First-principles data

With r2SCAN, we obtain for tetragonal ScRu₂Al (space group P4/mmm) a lowest principal value of ρe-ph at 300 K from r2SCAN with any correction for spin-orbit interaction of 12.01 μΩ·cm.
Calculations on monoclinic Y₃Ti₂N₄ (space group C2/m) with r2SCAN yield a lowest principal value of ρe-ph at 300 K from r2SCAN with any correction for spin-orbit interaction of 39.13 μΩ·cm.
With r2SCAN, we obtain for trigonal Ni₂In₃ (space group P3̄m1) a lowest principal value of ρe-ph at 300 K from r2SCAN with any correction for spin-orbit interaction of 6.41 μΩ·cm.
Calculations on Ag4Zn3 (space group I4/mmm) with r2SCAN yield a lowest principal value of ρe-ph at 300 K from r2SCAN with any correction for spin-orbit interaction of 4.70 μΩ·cm.
Calculations on hexagonal Zr₄GaC₂ (space group P6₃/mmc) (spin-orbit: if heavy) with r2SCAN yield a lowest principal value of ρe-ph at 300 K from r2SCAN with any correction for spin-orbit interaction of 29.94 μΩ·cm, a maximum-to-minimum directional resistivity ratio from r2SCAN with any spin-orbit coupling correction of 6.76, a phonon-limited resistivity at 77 K from the Ziman formula (r2SCAN, including any spin-orbit correction) of 6.40 μΩ·cm, a relative increase in electron-phonon resistivity with temperature at 300 K in r²SCAN (spin-orbit correction included, if any) of 0.384 % per K, an electron transport relaxation time τtr at 300 K (Drude model, r2SCAN, incl. any SOC correction) of 13.4 fs and a plasma frequency ωp (r²SCAN, with any spin-orbit correction) of 2.96 eV.
Calculations on Ti2Si (space group I4/mcm) with r2SCAN yield a lowest principal value of ρe-ph at 300 K from r2SCAN with any correction for spin-orbit interaction of 17.09 μΩ·cm.
Calculations on Y4CN (space group C2/m) (spin-orbit: if heavy) with r2SCAN yield a lowest principal value of ρe-ph at 300 K from r2SCAN with any correction for spin-orbit interaction of 31.45 μΩ·cm, a maximum-to-minimum directional resistivity ratio from r2SCAN with any spin-orbit coupling correction of 4.26, a phonon-limited resistivity at 77 K from the Ziman formula (r2SCAN, including any spin-orbit correction) of 4.94 μΩ·cm, a temperature coefficient of the phonon-limited resistivity at 300 K of 0.399 % per K, an electron transport relaxation time τtr at 300 K (Drude model, r2SCAN, incl. any SOC correction) of 14.9 fs and a plasma frequency ωp (r²SCAN, with any spin-orbit correction) of 2.78 eV.
With r2SCAN, we obtain for rhombohedral MoPd₃ (space group R3̄m) a lowest principal value of ρe-ph at 300 K from r2SCAN with any correction for spin-orbit interaction of 12.63 μΩ·cm.
With r2SCAN, we obtain for orthorhombic Nb₂C (space group Pnma) a lowest principal value of ρe-ph at 300 K from r2SCAN with any correction for spin-orbit interaction of 29.63 μΩ·cm.
With r2SCAN, we obtain for Zr4BN (space group Imma) a lowest principal value of ρe-ph at 300 K from r2SCAN with any correction for spin-orbit interaction of 27.42 μΩ·cm.
Calculations on hexagonal SrAg₅ (space group P6/mmm) with r2SCAN yield a lowest principal value of ρe-ph at 300 K from r2SCAN with any correction for spin-orbit interaction of 4.73 μΩ·cm.
Calculations on orthorhombic Y₂Si (space group Cmcm) with r2SCAN yield a lowest principal value of ρe-ph at 300 K from r2SCAN with any correction for spin-orbit interaction of 46.53 μΩ·cm.
Calculations on orthorhombic V₅B₆ (space group Cmmm) with r2SCAN yield a lowest principal value of ρe-ph at 300 K from r2SCAN with any correction for spin-orbit interaction of 10.92 μΩ·cm.
With r2SCAN, we obtain for hexagonal V₃GaC₂ (space group P6₃/mmc) a lowest principal value of ρe-ph at 300 K from r2SCAN with any correction for spin-orbit interaction of 21.01 μΩ·cm.
Calculations on α-Ti (space group P6₃/mmc) with r2SCAN yield a lowest principal value of ρe-ph at 300 K from r2SCAN with any correction for spin-orbit interaction of 45.58 μΩ·cm and a phonon-limited mass resistivity at 300 K of 215.3 μΩ cm g/cm³.
With r2SCAN, we obtain for rhombohedral Sr₃Ag₂ (space group R3̄) a lowest principal value of ρe-ph at 300 K from r2SCAN with any correction for spin-orbit interaction of 31.24 μΩ·cm.
With r2SCAN, we obtain for ZrCd (space group P4/nmm) a lowest principal value of ρe-ph at 300 K from r2SCAN with any correction for spin-orbit interaction of 25.30 μΩ·cm.
With r2SCAN, we obtain for antiperovskite Ni₃InN a lowest principal value of ρe-ph at 300 K from r2SCAN with any correction for spin-orbit interaction of 25.55 μΩ·cm.
With r2SCAN, we obtain for TiMoAs2 (space group P21/m) (spin-orbit: if heavy) a lowest principal value of ρe-ph at 300 K from r2SCAN with any correction for spin-orbit interaction of 57.48 μΩ·cm, a maximum-to-minimum directional resistivity ratio from r2SCAN with any spin-orbit coupling correction of 2.35, a phonon-limited resistivity at 77 K from the Ziman formula (r2SCAN, including any spin-orbit correction) of 12.46 μΩ·cm, a relative increase in electron-phonon resistivity with temperature at 300 K in r²SCAN (spin-orbit correction included, if any) of 0.370 % per K, an electron transport relaxation time τtr at 300 K (Drude model, r2SCAN, incl. any SOC correction) of 15.2 fs and a r2SCAN plasma frequency of 1.94 eV.
With r2SCAN, we obtain for cubic Li₂RhGa (space group F4̄3m) a lowest principal value of ρe-ph at 300 K from r2SCAN with any correction for spin-orbit interaction of 8.26 μΩ·cm.
Calculations on Ti3GaO (space group Cmcm) with r2SCAN yield a lowest principal value of ρe-ph at 300 K from r2SCAN with any correction for spin-orbit interaction of 27.02 μΩ·cm.
Calculations on orthorhombic Y₂InSe (space group Cmcm) with r2SCAN yield a lowest principal value of ρe-ph at 300 K from r2SCAN with any correction for spin-orbit interaction of 31.07 μΩ·cm.
Calculations on tetragonal Sc₄AsS₄ (space group I4/m) with r2SCAN yield a lowest principal value of ρe-ph at 300 K from r2SCAN with any correction for spin-orbit interaction of 33.97 μΩ·cm.
With r2SCAN, we obtain for rhombohedral Zr₆AlO (space group R3̄) a lowest principal value of ρe-ph at 300 K from r2SCAN with any correction for spin-orbit interaction of 74.51 μΩ·cm.
With r2SCAN, we obtain for Ca2Pd6P3 (space group P-62m) a lowest principal value of ρe-ph at 300 K from r2SCAN with any correction for spin-orbit interaction of 19.33 μΩ·cm.
With r2SCAN, we obtain for cubic Na₃Rh₄Ga₄ (space group I4̄3m) (spin-orbit: if heavy) a lowest principal value of ρe-ph at 300 K from r2SCAN with any correction for spin-orbit interaction of 73.54 μΩ·cm, a maximum-to-minimum directional resistivity ratio from r2SCAN with any spin-orbit coupling correction of 1.00, a phonon-limited resistivity at 77 K from the Ziman formula (r2SCAN, including any spin-orbit correction) of 14.82 μΩ·cm, a relative increase in electron-phonon resistivity with temperature at 300 K in r²SCAN (spin-orbit correction included, if any) of 0.348 % per K, an electron mean free time in the Drude model at 300 K of 8.79 fs and a r2SCAN plasma frequency of 2.75 eV.
Calculations on tetragonal V₇Pd (space group I4/mmm) with r2SCAN yield a lowest principal value of ρe-ph at 300 K from r2SCAN with any correction for spin-orbit interaction of 22.79 μΩ·cm.
With r2SCAN, we obtain for monoclinic Dy₃Sc₂S₇ (space group C2/m) a lowest principal value of ρe-ph at 300 K from r2SCAN with any correction for spin-orbit interaction of 35.17 μΩ·cm.
With r2SCAN, we obtain for orthorhombic VRh₂ (space group Pnma) a lowest principal value of ρe-ph at 300 K from r2SCAN with any correction for spin-orbit interaction of 60.49 μΩ·cm.
With r2SCAN, we obtain for rhombohedral Y₄As₃ (space group R3̄m) a lowest principal value of ρe-ph at 300 K from r2SCAN with any correction for spin-orbit interaction of 35.42 μΩ·cm.
Calculations on rhombohedral Sc₄N₃ (space group R3̄m) with r2SCAN yield a lowest principal value of ρe-ph at 300 K from r2SCAN with any correction for spin-orbit interaction of 16.67 μΩ·cm.
With r2SCAN, we obtain for rhombohedral ZrNb₂C₂ (space group R3̄m) (spin-orbit: if heavy) a lowest principal value of ρe-ph at 300 K from r2SCAN with any correction for spin-orbit interaction of 16.98 μΩ·cm, a maximum-to-minimum directional resistivity ratio from r2SCAN with any spin-orbit coupling correction of 1.24, a phonon-limited resistivity at 77 K from the Ziman formula (r2SCAN, including any spin-orbit correction) of 1.54 μΩ·cm, a relative increase in electron-phonon resistivity with temperature at 300 K in r²SCAN (spin-orbit correction included, if any) of 0.459 % per K, an electron transport relaxation time τtr at 300 K (Drude model, r2SCAN, incl. any SOC correction) of 20.2 fs and a plasma frequency ωp (r²SCAN, with any spin-orbit correction) of 3.65 eV.